{"formula": "WSeTe", "sg": "Pnnm", "case": "2D slab, 1 layer", "xc": "HSE06@PBE", "ionization energy [eV]": 4.9}
{"formula": "zinc-blende SiGe", "sg": "F-43m", "case": "(110) surface, 13.8 Å film, hydrogen-capped", "xc": "HSE06@PBE", "ionization energy [eV]": 4.8}
{"formula": "PbC2O4", "sg": "P-1", "case": "2D slab, 2 layers", "xc": "GGA-PBE", "ionization energy [eV]": 5.6}
{"formula": "scheelite-type WBaO4", "sg": "I4_1/a", "case": "(001) surface plane, 9.7 Å film", "xc": "GGA-PBE", "ionization energy [eV]": 7.0}
{"formula": "WSSe", "sg": "R3m", "case": "2D slab, 3 layers", "xc": "r2SCAN+rVV10", "remark": "doubtful", "ionization energy [eV]": 4.0}
{"formula": "SnS", "case": "2D slab", "xc": "GGA-PBE", "ionization energy [eV]": 4.6}
{"formula": "wurtzite MgTe", "case": "(11-20) surface plane, 6.9 Å film", "xc": "r²SCAN", "ionization energy [eV]": 6.1}
{"formula": "Ga2AlP2As", "sg": "P3m1", "case": "(11-20) surface, 5.9 Å film", "xc": "PW91", "ionization energy [eV]": 5.3}